Relaxed structures from a DFT study of interstitial Si in Al2SbAs (P-4m2)

They can include metastable forms and reference structures, such as a clean host or a free molecule. Learned potentials proposed many of the starting structures, and made any amorphous part.

A periodic cell (Al24As12Sb12Si), relaxed in r2SCAN+rVV10 with forces of up to 0.12 eV/Å left:
49
Lattice="-4.1789 -8.3578 -5.9181 4.1789 -8.3578 5.9181 -8.3578 4.1789 5.9181" pbc="T T T"
As -2.206 -5.855 -3.066
As -6.434 -6.083 -2.964
Si -3.451 -7.832 -2.556
Al -6.04 -8.217 -1.736
Al -2.1 -12.809 -1.623
Al -6.369 -4.086 -1.517
Al -2.144 -4.017 -1.493
Al -1.881 -9.129 -1.438
Sb -8.206 -8.365 -0.119
Sb -0.049 -16.626 0.013
Sb -4.174 -12.517 -0.026
Sb -0.014 -4.098 0.038
Sb -4.078 -8.318 0.113
Sb -8.451 -4.16 0.11
Sb -4.247 -4.124 0.053
Al -0.184 -14.463 1.567
Al -4.153 -10.476 1.618
Al -0.015 -10.428 1.629
Al -8.285 -6.361 1.555
Al -0.039 -6.213 1.577
Al -4.202 -2.026 1.636
Al 0.038 -1.98 1.641
Al -4.128 -6.197 1.653
Al -8.391 -2.053 1.678
As -10.374 -6.72 2.85
As -6.262 -10.433 2.953
As -2.101 -10.386 3.007
As 2.058 -10.411 2.98
As -6.233 -6.273 2.971
As -2.063 -6.208 3.006
As -6.282 -2.059 3.01
As -2.072 -2.02 2.952
Al -6.315 -12.497 4.348
Al -6.261 -8.356 4.331
Al 2.055 -8.372 4.32
Al -6.221 -4.175 4.315
Al -2.073 -4.095 4.315
Al -2.105 -8.299 4.359
Al -6.258 0.026 4.38
Sb -8.403 -8.27 5.85
Sb -0.019 -8.306 5.95
Sb -4.144 -4.184 5.917
Sb -4.194 -8.35 5.955
Sb -8.28 -4.164 5.95
Al -4.223 -6.253 7.538
Al -0.138 -6.197 7.53
Al -4.145 -2.06 7.453
As -6.259 -2.231 8.785
As -2.171 -6.242 8.93

A periodic cell (Al48As24Sb24Si), relaxed in r2SCAN+rVV10:
97
Lattice="0 8.3578 11.8363 8.3578 -12.5367 0 8.3578 12.5367 0" pbc="T T T"
Sb 0.043 0.031 0.008
Sb 8.378 8.384 0.001
Sb 4.134 -0.019 0.054
Al 8.184 -10.303 1.495
Al 8.349 -6.239 1.541
Al 12.418 2.131 1.544
Al 4.254 -2.177 1.573
Al 8.398 -2.083 1.562
Al 12.591 -2.082 1.588
Al 4.138 2.11 1.607
Al 8.305 2.087 1.577
Al 12.54 6.234 1.555
Al 4.187 6.276 1.565
Al 8.356 6.256 1.557
Al 8.441 10.473 1.638
As 1.969 2.521 2.785
As 6.268 -6.23 2.919
As 10.438 -6.146 2.901
As 6.321 -2.095 2.942
As 10.485 -2.069 2.924
As 10.378 2.025 2.936
As 14.474 2.23 2.88
As 10.449 6.052 2.902
As 6.274 6.275 2.933
As 10.555 9.944 2.901
As 6.232 2.095 2.958
As 6.328 10.47 2.951
Si 9.085 13.09 3.352
Al 6.504 12.661 4.165
Al 6.291 -4.173 4.312
Al 10.462 -4.116 4.299
Al 6.34 -0.007 4.294
Al 10.525 -0.024 4.315
Al 10.426 4.056 4.323
Al 6.249 4.193 4.307
Al 14.557 4.246 4.292
Al 2.007 4.399 4.33
Al 10.497 8.01 4.346
Al 6.282 8.369 4.295
Al 10.636 11.767 4.48
Sb 12.695 0.018 5.804
Sb 8.379 -4.184 5.905
Sb 4.285 -0.036 5.936
Sb 8.425 -0.018 5.897
Sb 4.13 4.213 5.866
Sb 8.333 4.175 5.909
Sb 12.508 4.186 5.923
Sb 16.645 4.199 5.904
Sb 8.377 8.303 5.882
Sb 12.573 8.315 5.926
Sb 4.194 8.371 5.889
Sb 8.431 12.518 6.029
Al 4.12 2.123 7.45
Al 4.219 10.492 7.441
Al 8.345 -6.261 7.518
Al 8.385 -2.098 7.501
Al 8.372 2.077 7.478
Al 12.561 2.058 7.457
Al 4.174 6.284 7.492
Al 8.337 6.255 7.522
Al 12.546 6.253 7.541
Al 8.387 10.346 7.533
Al 12.584 10.404 7.53
Al 8.371 14.672 7.53
As 10.494 -2.07 8.832
As 6.237 2.094 8.767
As 10.473 2.093 8.83
As 6.308 -2.124 8.879
As 2.089 6.286 8.863
As 6.243 6.271 8.874
As 10.439 6.271 8.87
As 14.633 6.256 8.899
As 6.27 10.42 8.862
As 10.476 10.432 8.871
As 6.268 14.619 8.859
As 10.444 14.659 8.868
Al 6.226 0.026 10.137
Al 10.453 0.013 10.197
Al 2.096 4.205 10.237
Al 6.281 4.15 10.174
Al 10.469 4.172 10.213
Al 14.652 4.158 10.24
Al 10.457 8.347 10.242
Al 2.103 8.388 10.209
Al 6.262 12.523 10.209
Al 10.422 12.549 10.197
Al 6.229 8.348 10.264
Al 14.649 8.339 10.261
Sb 8.306 0.09 11.698
Sb 4.217 4.136 11.78
Sb 8.363 4.199 11.782
Sb 12.555 4.19 11.816
Sb 8.348 8.364 11.812
Sb 12.546 8.364 11.833
Sb 4.172 12.533 11.81
Sb 8.342 12.525 11.801
Sb 12.518 12.539 11.755

A periodic cell (Al24As12Sb12Si), relaxed in r2SCAN+rVV10:
49
Lattice="-4.1789 -8.3578 -5.9181 4.1789 -8.3578 5.9181 -8.3578 4.1789 5.9181" pbc="T T T"
Sb -4.188 -8.342 -5.884
Al -2.067 -8.389 -1.658
Al -2.072 -12.519 -1.607
Al -2.061 -4.159 -1.615
Al -6.353 -9.03 -1.357
Si -6.271 -6.711 -1.054
Sb -4.164 -4.147 -0.056
Sb -4.187 -12.473 -0.042
Sb -4.117 -8.437 0.006
Sb -8.327 -4.139 -0.037
Al 0.086 -14.544 1.531
Al -8.228 -6.29 1.47
Al -4.192 -6.264 1.498
Al 0.025 -10.4 1.571
Al 0.012 -6.269 1.585
Al -8.351 -2.076 1.584
Al -4.201 -2.096 1.562
Al 0.08 -2.105 1.573
Al -4.155 -10.457 1.652
As -2.047 -14.074 2.679
As -2.077 -2.287 2.82
As -2.041 -10.229 2.942
As -10.359 -6.281 2.894
As -6.213 -6.251 2.914
As -2.093 -6.263 2.896
As -6.257 -2.106 2.938
As -6.263 -10.446 2.98
As 2.031 -6.309 3.042
As -10.426 -2.081 2.959
Al -6.273 -12.521 4.35
Al -2.057 -12.25 4.266
Al -6.224 -8.32 4.28
Al -2.06 -8.232 4.332
Al -6.24 -4.184 4.306
Al -2.091 -4.239 4.28
Al -6.25 -0.022 4.286
Al 2.065 -8.382 4.375
Sb -8.304 -8.291 5.861
Sb -4.161 -8.343 5.915
Sb -8.341 -4.155 5.878
Sb -4.155 -4.196 5.919
Sb -8.327 -0.005 5.892
Sb 0.005 -8.32 5.978
Sb -4.298 -0.188 6.052
Al -4.165 -6.271 7.521
Al -0.018 -6.182 7.49
Al -4.241 -2.209 7.646
As -6.255 -6.252 8.878
As -2.069 -6.254 8.9

A periodic cell (Al48As24Sb24Si), relaxed in r2SCAN+rVV10:
97
Lattice="0 8.3578 11.8363 8.3578 -12.5367 0 8.3578 12.5367 0" pbc="T T T"
Sb 4.19 -4.162 0.008
Sb 4.179 -0.014 0.006
Sb 8.364 0.027 0.003
Sb 12.531 0.031 0.007
Sb 12.529 4.182 0.008
Sb 8.358 8.358 0.005
Sb 8.351 12.509 0.019
Sb 4.217 4.077 0.055
Sb 8.233 -8.549 0.151
Al 8.454 -6.272 1.466
Al 4.135 6.279 1.512
Al 4.195 -2.083 1.618
Al 8.36 -2.059 1.6
Al 12.547 -2.054 1.607
Al 8.347 2.101 1.61
Al 12.528 2.097 1.621
Al 8.356 6.271 1.594
Al 12.558 6.279 1.593
Al 8.349 10.434 1.618
Al 4.196 2.021 1.678
Al 8.282 -10.579 1.752
As 10.457 -6.269 2.929
As 6.332 -6.248 2.869
As 6.24 6.283 2.899
As 10.455 6.274 2.946
As 6.289 -2.067 2.975
As 10.451 -2.073 2.962
As 2.082 2.075 2.997
As 6.291 2.077 3.011
As 10.434 2.101 2.974
As 6.258 10.458 2.984
As 10.451 10.454 2.965
As 14.554 2.046 3.063
Al 6.279 -4.194 4.271
Al 10.453 -4.18 4.299
Al 10.443 0.009 4.335
Al 2.094 4.189 4.322
Al 6.254 4.221 4.289
Al 10.448 4.199 4.327
Al 14.653 4.234 4.271
Al 6.261 8.344 4.291
Al 10.452 8.359 4.314
Al 2.098 -0.011 4.351
Al 6.307 -0.003 4.376
Al 14.572 -0.033 4.404
Sb 8.355 -8.352 5.904
Sb 8.352 -4.2 5.876
Sb 4.196 0.012 5.933
Sb 4.19 4.177 5.913
Sb 8.331 4.247 5.884
Sb 12.58 4.259 5.866
Sb 4.184 8.342 5.894
Sb 8.346 8.391 5.883
Sb 12.561 8.389 5.879
Sb 8.354 12.55 5.926
Sb 8.396 0.006 5.984
Sb 12.484 -0.001 5.998
Al 8.361 -6.268 7.501
Al 8.323 -2.139 7.495
Al 4.208 2.098 7.527
Al 8.341 2.171 7.483
Al 12.628 2.182 7.458
Al 4.181 6.265 7.504
Al 8.353 6.329 7.499
Al 12.547 6.329 7.496
Al 4.196 10.402 7.518
Al 8.362 10.46 7.507
Al 12.541 10.456 7.507
Al 8.376 14.642 7.515
As 10.499 2.678 8.594
As 10.431 -2.387 8.789
As 10.45 6.528 8.823
As 6.262 -2.099 8.881
As 6.3 2.097 8.907
As 2.09 6.176 8.863
As 6.266 6.288 8.869
As 14.633 6.288 8.866
As 6.275 10.438 8.875
As 10.45 10.538 8.861
As 6.291 14.646 8.892
As 10.465 14.632 8.875
Al 6.263 -0.018 10.245
Al 6.27 4.21 10.242
Al 14.633 4.212 10.242
Al 10.472 4.509 10.19
Al 10.449 8.512 10.248
Al 6.254 12.529 10.219
Al 2.096 4.143 10.257
Al 2.081 8.192 10.266
Al 6.271 8.36 10.253
Al 14.622 8.357 10.256
Al 10.437 12.577 10.252
Al 10.349 -0.686 10.472
Si 10.435 1.633 10.75
Sb 8.383 4.242 11.793
Sb 12.535 4.24 11.818
Sb 8.334 12.542 11.835

A periodic cell (Al24As12Sb12Si, charge +1, atomic moments summing to 0.4 μB), relaxed in r2SCAN+rVV10 with forces of up to 0.13 eV/Å left:
49
Lattice="-4.1789 -8.3578 -5.9181 4.1789 -8.3578 5.9181 -8.3578 4.1789 5.9181" pbc="T T T"
As -6.258 -6.535 -3.048
As -2.113 -6.244 -2.922
Al -6.269 -8.591 -1.689
Al -2.096 -12.526 -1.621
Al -2.084 -8.369 -1.627
Al -2.073 -4.135 -1.648
Si -6.264 -5.955 -0.635
Sb -4.189 -8.383 -0.053
Sb -4.162 -12.554 0.005
Sb -0.024 -12.536 -0.004
Sb -4.12 -4.113 0.01
Sb -8.491 -4.05 0.058
Al 0.03 -10.424 1.543
Al 0.04 -14.635 1.575
Al -4.233 -10.449 1.56
Al -8.35 -6.255 1.552
Al -4.213 -6.287 1.557
Al 0.002 -6.263 1.566
Al 0.01 -2.097 1.56
Al -4.197 -2.043 1.628
Al -8.396 -1.982 1.654
As -2.098 -10.271 2.84
As -6.294 -10.421 2.935
As -10.445 -6.268 2.925
As -6.279 -6.254 2.944
As -2.098 -6.261 2.9
As -2.079 -2.255 2.905
As -6.282 -2.074 2.951
Al -6.317 -12.519 4.253
Al -6.288 -8.345 4.314
Al -2.095 -8.278 4.3
Al 2.086 -8.331 4.302
Al -2.083 -4.256 4.319
Al -6.268 -4.163 4.298
Al -6.294 0.017 4.288
Al -2.152 -11.994 4.492
Sb -0.003 -8.358 5.896
Sb -4.185 -8.328 5.894
Sb -8.356 -4.161 5.882
Sb -4.182 -4.159 5.893
Sb -8.366 0.003 5.892
Sb -4.19 0.005 5.864
Al -0.036 -6.288 7.506
Al -4.197 -6.24 7.481
Al -4.199 -2.078 7.491
As -2.111 -6.259 8.855
As -6.272 -6.234 8.853
As -6.275 -2.073 8.858
Sb -4.183 -4.179 11.814

A periodic cell (Al24As12Sb12Si, charge +1, atomic moments summing to 0.4 μB), relaxed in r2SCAN+rVV10 with forces of up to 0.12 eV/Å left:
49
Lattice="-4.1789 -8.3578 -5.9181 4.1789 -8.3578 5.9181 -8.3578 4.1789 5.9181" pbc="T T T"
As -6.365 -6.132 -2.972
As -2.182 -6.039 -3.014
Si -3.622 -7.956 -2.644
Al -6.196 -8.273 -1.683
Al -2.091 -12.711 -1.614
Al -6.327 -4.1 -1.556
Al -2.127 -4.08 -1.508
Al -1.891 -8.997 -1.309
Sb -8.291 -8.36 -0.055
Sb -0.031 -16.633 -0.018
Sb -4.168 -12.514 -0.02
Sb -8.411 -4.176 0.049
Sb -4.23 -4.123 0.032
Sb -0.008 -4.095 0.046
Sb -4.142 -8.31 0.096
Al -0.141 -14.446 1.496
Al -4.167 -10.482 1.625
Al -8.281 -6.313 1.565
Al -4.12 -6.175 1.645
Al -0.018 -6.179 1.622
Al -8.377 -2.091 1.626
Al -4.221 -2.033 1.617
Al -0.011 -1.971 1.631
Al 0.012 -10.407 1.653
As -10.387 -6.546 2.882
As -6.262 -10.431 2.958
As -2.095 -10.386 2.988
As 2.09 -10.44 2.988
As -6.227 -6.268 2.964
As -2.068 -6.219 3.01
As -6.298 -2.062 2.997
As -2.112 -2.045 2.96
Al -6.29 -12.511 4.324
Al 2.053 -8.373 4.318
Al -6.238 -8.35 4.319
Al -6.209 -4.17 4.303
Al -2.082 -4.118 4.331
Al -2.106 -8.312 4.36
Al -6.278 0.028 4.355
Sb -8.368 -8.215 5.847
Sb -0.015 -8.316 5.939
Sb -4.151 -4.18 5.929
Sb -4.192 -8.358 5.958
Sb -8.223 -4.123 6
Al -4.199 -6.26 7.53
Al -0.091 -6.217 7.514
Al -4.15 -2.075 7.481
As -6.245 -2.175 8.831
As -2.136 -6.248 8.907

A periodic cell (Al24As12Sb12Si, atomic moments summing to 0.8 μB), relaxed in r2SCAN+rVV10 with forces of up to 0.19 eV/Å left:
49
Lattice="-4.1789 -8.3578 -5.9181 4.1789 -8.3578 5.9181 -8.3578 4.1789 5.9181" pbc="T T T"
As -6.356 -6.129 -2.974
Si -3.575 -7.961 -2.765
Al -6.07 -8.245 -1.663
Al -2.111 -12.705 -1.602
Al -6.307 -4.118 -1.537
Al -2.114 -4.113 -1.53
Al -2.009 -8.978 -1.214
Sb -8.256 -8.355 -0.077
Sb -4.172 -12.498 0.022
Sb -8.419 -4.189 0.04
Sb -4.204 -4.158 0.046
Sb -0.005 -4.034 0.047
Sb -4.175 -8.398 0.226
Al -0.137 -14.446 1.473
Al -0.006 -10.397 1.632
Al -8.3 -6.324 1.577
Al -0.037 -6.148 1.587
Al -8.359 -2.079 1.585
Al -4.186 -2.047 1.619
Al -4.198 -10.495 1.741
Al -4.12 -6.218 1.666
Al 0.035 -1.873 1.659
As -10.516 -1.858 2.83
As -10.38 -6.521 2.933
As -6.32 -10.475 3.001
As 2.073 -10.461 2.963
As -2.074 -10.404 3.021
As -6.237 -6.267 2.966
As -2.055 -6.202 3.014
As -6.286 -2.067 2.98
As -2.083 -2.021 2.972
Al 2.047 -8.372 4.25
Al -6.325 -12.552 4.328
Al -6.252 -8.361 4.31
Al -6.229 -4.169 4.302
Al -2.065 -4.096 4.341
Al -2.075 -8.304 4.351
Al -6.27 0.012 4.365
Sb 4.106 -8.261 5.845
Sb -8.379 -8.211 5.838
Sb -4.178 -8.346 5.918
Sb 0.014 -8.327 5.932
Sb -4.158 -4.174 5.921
Sb -8.258 -4.105 5.977
Al -4.205 -6.264 7.518
Al -0.083 -6.228 7.517
Al -4.171 -2.063 7.478
As -6.281 -2.148 8.809
As -2.14 -6.277 8.896

A periodic cell (Al24As12Sb12Si, charge +1, atomic moments summing to 0.4 μB), relaxed in r2SCAN+rVV10:
49
Lattice="-4.1789 -8.3578 -5.9181 4.1789 -8.3578 5.9181 -8.3578 4.1789 5.9181" pbc="T T T"
As -2.11 -10.483 -2.988
As -6.255 -6.283 -2.98
Al -2.118 -8.356 -1.713
Al -2.079 -4.181 -1.726
Al -2.101 -12.532 -1.593
Al -6.277 -8.341 -1.613
Al -6.25 -4.217 -1.625
Sb -4.158 -12.511 0.042
Sb -0.009 -12.51 -0.009
Sb -0.029 -8.353 -0.011
Sb -4.188 -8.338 0.029
Si -2.089 -6.263 -0.005
Sb -8.331 -4.21 -0.038
Sb -4.15 -4.182 0.001
Al -0.035 -14.634 1.514
Al -8.332 -2.102 1.509
Al -0.026 -10.446 1.611
Al -8.375 -6.267 1.577
Al -4.132 -2.091 1.626
Al -0.027 -2.094 1.596
Al -4.145 -10.443 1.651
Al -4.18 -6.257 1.721
Al 0.008 -6.264 1.697
As -10.45 -2.098 2.796
As -6.266 -2.101 2.913
As -6.26 -10.442 2.961
As -2.067 -10.441 3.009
As -6.317 -6.261 2.987
As -2.068 -2.104 2.996
As -2.073 -6.262 3.119
Al -6.253 -12.544 4.299
Al -6.276 -8.364 4.323
Al 2.099 -8.352 4.322
Al -6.279 -4.149 4.302
Al -6.243 -0.02 4.267
Al -2.066 -8.378 4.404
Al -2.087 -4.149 4.413
Sb -4.194 -8.337 5.913
Sb -4.22 -4.167 5.935
Sb -8.339 -0.024 5.896
Sb -4.186 0.003 5.907
Sb -8.339 4.148 5.894
Sb 0.039 -8.369 5.954
Al -4.177 -6.264 7.505
Al -0.007 -6.266 7.521
Al -4.165 -2.08 7.515
As -6.273 -6.224 8.846
As -2.096 -6.274 8.868
As -6.23 -2.081 8.902

A periodic cell (Al24As12Sb12Si, charge +2), relaxed in HSE06:
49
Lattice="-4.1789 -8.3578 -5.9181 4.1789 -8.3578 5.9181 -8.3578 4.1789 5.9181" pbc="T T T"
As -2.084 -10.458 -2.951
As -6.369 -6.27 -2.882
Al -2.118 -12.552 -1.608
Al -6.266 -8.388 -1.57
Al -2.096 -8.374 -1.613
Al -6.266 -4.141 -1.605
Al -2.096 -4.145 -1.629
Sb -0.037 -16.687 0.013
Sb -4.177 -12.534 0.025
Sb -8.329 -8.369 0.043
Sb -4.173 -8.356 0.004
Sb -8.383 -4.179 -0.007
Sb -4.177 -4.188 -0.024
Sb -0.017 -4.169 -0.02
Al -4.162 -10.442 1.602
Al 0.013 -10.405 1.581
Al -8.377 -6.278 1.614
Al -4.15 -6.26 1.567
Al -0.036 -6.254 1.575
Al -4.112 -2.107 1.573
Al 0.019 -2.106 1.607
Al -0.154 -14.6 1.68
Al -8.202 -2.099 1.68
As -2.073 -10.45 2.935
As 2.081 -10.423 2.947
As 2.051 -6.255 2.944
As -6.25 -6.171 2.906
As -10.441 -2.079 2.899
As -6.276 -10.463 3.019
As -2.096 -6.263 2.964
As -6.149 -2.099 3.006
As -2.057 -2.093 2.964
Al -6.306 -12.686 4.244
Al -6.259 -8.223 4.232
Al -2.047 -8.369 4.274
Al 2.048 -8.324 4.282
Al -2.068 -4.178 4.323
Al -6.229 -4.165 4.365
Al -6.245 -0.033 4.37
Si -6.264 -10.452 5.911
Sb -4.155 -8.391 5.902
Sb 0.002 -8.371 5.919
Sb -8.349 -8.349 5.907
Sb -8.361 -4.155 5.891
Sb -4.134 -4.185 5.949
Al -4.213 -6.278 7.513
Al -0.024 -6.281 7.491
Al -4.212 -2.1 7.545
As -2.113 -6.379 8.839

A periodic cell (Al24As12Sb12Si, charge +1, net moment 1 μB), relaxed in HSE06:
49
Lattice="-4.1789 -8.3578 -5.9181 4.1789 -8.3578 5.9181 -8.3578 4.1789 5.9181" pbc="T T T"
As -2.067 -10.438 -2.91
As -6.335 -6.256 -2.921
As -2.084 -6.257 -2.806
Al -2.065 -12.573 -1.621
Al -6.282 -8.361 -1.59
Al -6.29 -4.143 -1.609
Al -2.069 -8.374 -1.513
Al -2.095 -4.141 -1.505
Sb -0.01 -16.677 0.032
Sb -8.369 -8.339 -0.005
Sb -4.193 -8.342 -0.007
Sb -8.399 -4.173 -0.007
Sb -4.223 -4.161 0.015
Sb 0.013 -4.145 0.042
Al -4.151 -10.461 1.501
Al 0.045 -10.44 1.618
Al -8.384 -6.273 1.607
Al -4.176 -6.26 1.576
Al 0 -6.259 1.595
Al -4.169 -2.079 1.599
Al 0.034 -2.073 1.646
Al -0.024 -14.601 1.731
Al -8.347 -2.099 1.71
As -6.264 -10.461 2.803
As -2.087 -10.457 2.91
As -2.095 -6.273 2.943
As -6.271 -6.226 2.921
As 2.105 -10.454 2.994
As -6.229 -2.085 2.996
As -2.08 -2.082 2.962
Al -6.302 -12.544 4.204
Al -6.252 -8.357 4.186
Al -2.067 -8.379 4.269
Al 2.079 -8.332 4.304
Al -6.252 -4.181 4.326
Al -2.07 -4.186 4.301
Al -6.282 0.004 4.335
Si -6.272 -10.45 5.918
Sb -8.319 -8.363 5.917
Sb -4.166 -8.404 5.899
Sb -0.005 -8.365 5.907
Sb -8.316 -4.182 5.947
Sb -4.156 -4.221 5.897
Sb 0.029 -4.212 5.882
Al -4.204 -2.107 7.428
Al -4.21 -6.289 7.508
Al -0.023 -6.276 7.492
As -2.116 -6.313 8.845
As -6.248 -2.098 8.848

A periodic cell (Al24As12Sb12Si), relaxed in HSE06:
49
Lattice="-4.1789 -8.3578 -5.9181 4.1789 -8.3578 5.9181 -8.3578 4.1789 5.9181" pbc="T T T"
As -2.209 -5.851 -3.069
As -6.424 -6.09 -2.964
Si -3.442 -7.827 -2.55
Al -6.049 -8.22 -1.726
Al -2.106 -12.802 -1.628
Al -6.367 -4.088 -1.519
Al -2.146 -4.01 -1.497
Al -1.878 -9.126 -1.428
Sb -8.217 -8.364 -0.115
Sb -0.039 -16.634 0.026
Sb -4.175 -12.518 -0.026
Sb -0.013 -4.108 0.027
Sb -4.088 -8.316 0.112
Sb -8.445 -4.16 0.108
Sb -4.247 -4.128 0.052
Al -0.182 -14.463 1.557
Al -4.155 -10.477 1.616
Al -0.016 -10.436 1.632
Al -8.288 -6.357 1.554
Al -0.038 -6.215 1.577
Al -4.201 -2.027 1.629
Al 0.027 -2.002 1.633
Al -4.13 -6.197 1.654
Al -8.392 -2.056 1.676
As -10.381 -6.709 2.849
As -6.261 -10.434 2.953
As -2.105 -10.386 3.007
As 2.064 -10.404 2.975
As -6.236 -6.271 2.97
As -2.063 -6.209 3.006
As -6.28 -2.06 3.004
As -2.076 -2.017 2.956
Al -6.258 -8.354 4.33
Al 2.06 -8.372 4.33
Al -6.223 -4.174 4.314
Al -2.076 -4.095 4.316
Al -6.31 -12.496 4.351
Al -2.105 -8.299 4.362
Al -6.256 0.024 4.375
Sb -8.407 -8.263 5.84
Sb -4.148 -4.176 5.918
Sb -4.193 -8.354 5.957
Sb -0.017 -8.298 5.955
Sb -8.27 -4.174 5.963
Al -4.217 -6.251 7.53
Al -0.133 -6.194 7.534
Al -4.146 -2.056 7.455
As -6.26 -2.234 8.787
As -2.169 -6.241 8.931

A periodic cell (Al24As12Sb12Si, charge +4), relaxed in HSE06:
49
Lattice="-4.1789 -8.3578 -5.9181 4.1789 -8.3578 5.9181 -8.3578 4.1789 5.9181" pbc="T T T"
Sb -4.142 -8.266 -5.796
As -6.094 -6.264 -3.017
Al -2.022 -12.496 -1.658
Al -6.206 -8.425 -1.591
Al -6.241 -4.122 -1.588
Al -2.036 -8.387 -1.511
Al -2.073 -4.169 -1.493
Sb -4.123 -12.561 0.036
Sb -4.146 -8.362 0.017
Sb -8.293 -8.342 -0.004
Sb -8.332 -4.208 0.021
Sb -4.189 -4.189 0.038
Al -2.154 -14.639 0.167
Al -4.091 -10.415 1.64
Al -8.267 -6.292 1.604
Al -4.179 -6.285 1.619
Al 0.006 -6.271 1.618
Al -8.264 -2.103 1.578
Si 0.227 -14.595 1.705
Al 0.009 -10.395 1.661
Al -4.127 -2.134 1.665
Al 0.013 -2.124 1.678
As -6.204 -10.435 2.948
As -2.072 -6.276 2.946
As -2.045 -10.404 3.014
As -6.235 -6.28 3.01
As -10.37 -6.233 2.958
As -10.332 -2.092 3.047
As -6.224 -2.095 2.984
As -2.046 -2.135 3.005
Al -6.216 -12.445 4.34
Al -6.168 -8.379 4.307
Al 2.074 -8.41 4.252
Al -2.105 -8.298 4.326
Al -6.186 -4.183 4.333
Al -2.074 -4.241 4.312
Al -6.225 -0.058 4.383
Sb -8.262 -4.174 5.939
Sb -8.261 -8.404 6.019
Sb -4.144 -8.348 5.973
Sb 0.008 -8.346 5.977
Sb -4.115 -4.163 5.954
Sb -8.307 0.008 5.962
Al -4.152 -6.244 7.514
Al -4.082 -2.067 7.5
Al -0.216 -6.26 7.625
As -6.22 -6.319 8.901
As -6.212 -2.097 8.913
As -2.18 -6.259 9.047

A periodic cell (Al24As12Sb12Si, charge +3, net moment 1 μB), relaxed in HSE06:
49
Lattice="-4.1789 -8.3578 -5.9181 4.1789 -8.3578 5.9181 -8.3578 4.1789 5.9181" pbc="T T T"
Sb -4.136 -8.314 -5.838
As -6.142 -6.265 -2.995
Al -2.04 -12.414 -1.66
Al -6.204 -8.402 -1.571
Al -6.202 -4.136 -1.582
Al -2.044 -8.356 -1.524
Al -2.059 -4.195 -1.515
Sb -4.131 -12.537 0.039
Sb -8.302 -8.352 0.016
Sb -4.14 -8.35 0.036
Sb -8.297 -4.205 0.007
Sb -4.155 -4.178 0.05
Al -4.104 -10.414 1.645
Al 0.009 -10.422 1.648
Al -8.271 -6.277 1.599
Al -4.173 -6.271 1.635
Al 0.006 -6.275 1.647
Al -8.262 -2.109 1.581
Si 0.163 -14.621 1.668
Al -4.125 -2.114 1.667
Al 0.015 -2.112 1.664
As -10.378 -6.182 2.935
As -6.209 -10.445 2.966
As -2.041 -10.419 3.006
As -6.24 -6.276 3.017
As -2.074 -6.267 2.979
As 2.132 -6.27 3.041
As -10.356 -2.096 3.006
As -6.222 -2.095 2.996
As -2.043 -2.116 3.013
Al 2.1 -8.476 4.272
Al -6.173 -8.381 4.32
Al -2.077 -8.317 4.332
Al -2.077 -4.215 4.341
Al -6.203 -12.475 4.352
Al -6.203 -4.18 4.351
Al -6.228 -0.04 4.382
Al 2.029 -6.259 5.928
Sb -8.284 -8.401 5.986
Sb -4.129 -8.361 5.96
Sb 0.02 -8.344 5.979
Sb -8.284 -4.174 5.953
Sb -4.133 -4.168 5.971
Sb -8.305 -0.007 5.972
Al -4.152 -6.267 7.517
Al -4.106 -2.075 7.537
Al -0.13 -6.253 7.658
As -6.233 -6.359 8.878
As -2.164 -6.262 9.017

A periodic cell (Al24As12Sb12Si, charge +2), relaxed in DD-RSH-CAM:
49
Lattice="-4.1789 -8.3578 -5.9181 4.1789 -8.3578 5.9181 -8.3578 4.1789 5.9181" pbc="T T T"
As -2.083 -10.457 -2.949
As -6.378 -6.272 -2.876
Al -2.115 -12.553 -1.604
Al -6.266 -8.391 -1.566
Al -2.095 -8.368 -1.614
Al -6.269 -4.14 -1.6
Al -2.097 -4.147 -1.629
Sb -0.039 -16.682 0.015
Sb -4.176 -12.528 0.024
Sb -8.325 -8.367 0.046
Sb -4.172 -8.36 0.001
Sb -8.386 -4.179 -0.009
Sb -4.177 -4.194 -0.025
Sb -0.021 -4.168 -0.021
Al -4.169 -10.441 1.604
Al 0.015 -10.405 1.575
Al -8.375 -6.274 1.613
Al -4.149 -6.265 1.563
Al -0.042 -6.252 1.571
Al -4.106 -2.108 1.564
Al 0.023 -2.104 1.601
Al -0.156 -14.599 1.681
Al -8.201 -2.099 1.673
As -2.072 -10.451 2.932
As 2.081 -10.422 2.948
As 2.048 -6.253 2.94
As -6.246 -6.161 2.906
As -10.44 -2.077 2.895
As -6.279 -10.465 3.026
As -2.099 -6.262 2.968
As -6.141 -2.101 3.003
As -2.052 -2.093 2.962
Al -6.311 -12.689 4.25
Al -6.262 -8.221 4.235
Al -2.046 -8.37 4.277
Al 2.049 -8.32 4.285
Al -2.066 -4.175 4.325
Al -6.228 -4.161 4.374
Al -6.243 -0.039 4.378
Si -6.266 -10.452 5.912
Sb -8.347 -8.352 5.91
Sb -4.156 -8.397 5.894
Sb 0.001 -8.369 5.919
Sb -8.365 -4.151 5.891
Sb -4.128 -4.186 5.951
Al -4.214 -6.285 7.507
Al -0.027 -6.279 7.486
Al -4.21 -2.1 7.544
As -2.113 -6.389 8.841
